tetragonal intermetallic Pt3ZnAl5 (I-4m2, no. 119) / r²SCAN+rVV10 / volume 17.0 Å³/atom
monoclinic rhenium aluminum silicide (ReAlSi) (Cm, no. 8) / r²SCAN+rVV10 / volume 13.4 Å³/atom